First-principles data

According to r²SCAN, Pt$_2$Si$_3$ [P6$_3$/mmc] (treated as non-magnetic) has a mass per unit volume of 9.91 g/cm³, a cohesive energy of 5.61 eV atom⁻¹ and a density of states at the Fermi level of 0.243 per eV per atom.

At the r²SCAN level, Ca$_2$PbSnTeSe$_3$ [Pmmm] shows a bulk modulus B of 49 GPa.

According to r²SCAN+U, MnTiO2 [I41/amd] has a highest magnetic moment on any atom of 4.21 Bohr magnetons, a spontaneous magnetization of 0.81 T and an energy gain of the FM state over the most stable alternative spin configuration of -191 meV per magnetic atom.

According to r²SCAN, ZrGaSi$_2$ [Cmmm] has a volume of 17.4 Å³ per atom.